Computed values

Crystal & Space group & Theory & Result \\
\hline
monoclinic Tl₃Ba₂PaO₆ & C2/m, monoclinic & HSE & computed band gap 2.86 eV \\
monoclinic KSr₂SbCl₈ & P2/m, monoclinic & r²SCAN+rVV10 & hole mass (at 5° from the normal to the ab plane) 1.1 m_e; hole mass (at 5° from a) 1.7 m_e; hole mass (along b) 15 m_e \\